Simulation summary

| Compound | Space group | Case | Method | Work function [eV] |
|---|---|---|---|---|
| FeMn2Ge(110) | I-4m2, No. 119 | - | r2SCAN | 4.1 |
| Fe3Rh4 | C2/m | (40-1) surface | r2SCAN | 4.8 |
| CoTa2B2(121) | Immm, No. 71 | - | r2SCAN | 4.2 |
| Mn2C(011) | Pnnm, No. 58 | - | r2SCAN | 3.6 |
| Mn5Ge3C(11-20) | P6_3/mcm, No. 193 | - | r2SCAN | 4.6 |
| ordered Mg0.5Zn0.5Mn(210) | Fm-3m, No. 225 | - | r2SCAN | 3.8 |
| TiRh4Al3 | P4/mmm | (112) surface | r2SCAN | 4.8 |
| L12 Mn3Ir | Pm-3m | (221) surface | r2SCAN | 4.2 |